Computed values

r2SCAN+rVV10 predicts that 3-hexyne adsorbed on disordered RuO2 layer on Ru(0001), with 3.8 OH per nm² (a model of ruthenium's native oxide) (1.57 nm² cell) (remark: one patch of a glass that a learned potential made) has a μ_cell(after adsorption) − μ_cell(before adsorption), positive for the positive end outward of 0.53 e Å, an adsorbate-induced work function shift of -0.60 eV, a ZPVE contribution to the adsorption energy of 0.04 eV and a harmonic entropy change of adsorption, ΔS_ads(250 °C, 1 bar) of -206 J/(mol K). optB88-vdW//r2SCAN+rVV10 predicts that the reaction MoCl5 → MoCl4* + Cl* at a full inhibitor layer of aniline (bound by aniline + OH* → C6H6N* + H2O; 4.9 per nm²), less one molecule per cell, on hydroxylated wurtzite ZnO(0001), with 5.6 bridging OH per nm² (1.44 nm² cell) (remark: not checked against measurements; in the adsorbed product the ligand only bridges to the surface; other bonds change too; the inhibitors move aside, over an unknown barrier; the polar slab has an unscreened field) has a reaction energy before product desorption, relative to the separated reactants of -1.04 eV.